Simulation summary

r2SCAN+rVV10 predicts that cubic LaAlO₃ (under biaxial strain of +2.4% in the (001) plane, other dimensions fixed) has an energy relative to the unstrained cell of 17.47 meV/atom and a mean in-plane stress, positive in tension of 10.80 GPa.
DFT (PBE) predicts that samarium cobalt arsenide (Sm₆Co₆As₁₇) [No. 217] has a volume of 20 Å³/atom.